Calculated properties

1. BaPbMnO4 (I4mm): DFT-r2SCAN (remark: doubtful: the result may have an error that comes from the set-up or the analysis) maximum site-projected spin moment 2.539 μ_B
2. VMnSrBaO6 (F-43m): AM05+SOC DOS within ~0.2 eV of EF 0.234 states/eV per atom, maximum site-projected spin moment 2.268 μ_B, largest magnitude of the atomic orbital moment μL 0.015 μ_B
3. hafnium germanide Hf2Ge (I4/mcm), -0.8% biaxial strain in the (110) plane: SevenNet-l3i5 (machine-learned potential) mean atomic volume 19.3 A^3/atom
4. Zr6MoCu intermetallic (Pmmm): MACE-MPA-0 (machine-learned potential) frequency of the lowest Γ-point optical mode (negative values denote imaginary frequencies) 67.35 1/cm
5. cobalt monoboride (I41/amd): DFT-HSE06 bulk modulus 332 GPa
6. Co2Pd3Ni4 intermetallic (C2/m): EAM (force field) bulk modulus 158 GPa
7. Ni6Al5Ga (Cmmm): MACE-MPA-0 (machine-learned potential) frequency of the lowest Γ-point optical mode (negative values denote imaginary frequencies) 86.98 1/cm
8. AgTeO3 (P21/m): DFT-r2SCAN electron effective mass 2.67 m0
9. RuMn2Al3 intermetallic (P4/mmm): SevenNet-l3i5 (machine-learned potential) (remark: without LO-TO splitting) highest-frequency Γ mode without LO–TO splitting 338 1/cm
10. GaVO4 (Cmmm): MS2 (remark: doubtful: it includes the strain energy of another functional's geometry) ΔHf -2.00 eV atom⁻¹
11. manganese rhodium tungsten oxide MnRh2WO8 (Cmmm), -3.6% biaxial strain in the (100) plane: DFT (LDA) magnetic moment 0.20 μB/atom
12. WMo2Se6 (P-6m2), +3% biaxial strain in the (0001) plane: GFN1-xTB (tight binding) (remark: doubtful: it relaxed to a cell whose proportions differ from the given one's by over 8%) directionally averaged hole effective mass (harmonic mean) 0.609 m0, energy difference ΔE with respect to the unstrained lattice 17.63 meV/atom, direction-averaged in-plane stress σip (positive for tension) 4.468 GPa
13. Ag8Li intermetallic (P-3m1), -0.75% uniaxial strain along [0001]: DFT-r2SCAN mean ε_trans 0.195 %
14. InAsSSe2 (P3m1): rev-vdW-DF2 mean atomic volume 23.5 A^3/atom
15. silver selenide Ag2Se3 (Fdd2): DFT-PBEsol GH 10.34 GPa, VRH-averaged elastic modulus E 28.63 GPa, νH 0.384, polycrystalline longitudinal sound velocity 2.955 km/s, polycrystalline transverse sound velocity 1.283 km/s, θD from the mean sound velocity 149.7 K
16. chalcopyrite silver gallium telluride, +1% uniaxial strain along [110]: DFT-PBEsol (remark: doubtful: the gap is so narrow that the bands may be inverted) electron effective mass 0.04 m0
17. niobium cobalt selenide NbCoSe2 (P-4m2), +2.4% biaxial strain in the (001) plane: rVV10+SOC DOS within ~0.2 eV of EF 0.807 states/eV per atom, maximum site-projected spin moment 0.804 μ_B, largest magnitude of the atomic orbital moment μL 0.033 μ_B
18. tetragonal CHN (I4mm), at 4 GPa: r2SCAN+D3(BJ) mean atomic volume 9.9 A^3/atom
19. Ca2N2S (C2/c), at 8 GPa: SCAN DOS within ~0.2 eV of EF 0.543 states/eV per atom
20. SrMnTeO6 (P312): PBEsol+SOC magnetic moment 0.33 μB/atom
21. cubic nickel oxide: r2SCAN+rVV10 (remark: not the ground state) maximum site-projected spin moment 1.677 μ_B; vs expt.: ordered moment = 2 μB (rock salt, for Ni)
22. 27H-silicon carbide, +1% biaxial strain in the (0001) plane, other dimensions held: r2SCAN+D3(BJ)-ATM energy difference ΔE with respect to the unstrained lattice 4.020 meV/atom, direction-averaged in-plane stress σip (positive for tension) 6.144 GPa
23. TaNi7 intermetallic (I4/mmm): DFT-PBEsol crystal density 11.04 g cm⁻³, mean nearest-neighbour (NN) spacing 2.463 angstrom, unit-cell edge length a 3.570 angstrom, lattice parameter c 13.97 angstrom, ⟨d⟩ from the Ni site to its 12 NNs 2.503 angstrom
24. WMoNbSSe5 (Cm), +3.6% biaxial strain in the (001) plane: r2SCAN+D3(BJ) distance from Se to its farthest first-shell neighbor 2.627 angstrom, lattice strain Δd/d0 of the (001) planes -1.618 %
25. scandium thallium fluoride ScTlF6 (R-3): DFT-PBEsol (remark: doubtful) directionally averaged hole effective mass (harmonic mean) 7.171 m0
26. manganese molybdate (C2/c): rVV10 (remark: not the ground state) ΔHf -1.96 eV atom⁻¹; vs expt.: MnMoO4 (monoclinic, C2/m): formation enthalpy = -1191.6 kJ/mol (298 K)
27. A15 AuTa3, -1.2% uniaxial strain along [110]: CHGNet 0.3.0 (machine-learned potential) energy difference ΔE with respect to the unstrained lattice 0.793 meV/atom, σ (uniaxial, tension positive) -1.197 GPa
28. C3H5N3O8 (Cmc21), at 8 GPa: r2SCAN+D3(BJ) distance from C to its farthest first-shell neighbor 1.079 angstrom, relative volume variation -20.16 %
29. FeAu5 intermetallic (C2/m): DFT-PBEsol mean atomic volume 16.2 A^3/atom
30. ScHSSe (Cmc21), +3% biaxial strain in the (010) plane: HSEsol computed bandgap 1.99 eV
31. rubidium silver ruthenium chloride RbAgRuCl6 (P312), on the lattice of KAgRuCl6: DFT-PBEsol (remark: doubtful: the gap is so narrow that the bands may be crossed or inverted) computed bandgap 0.04 eV
32. ZrNiSi3 (P2/m): OFR2 (remark: doubtful: it includes the strain energy of another functional's geometry) ΔHf -0.62 eV atom⁻¹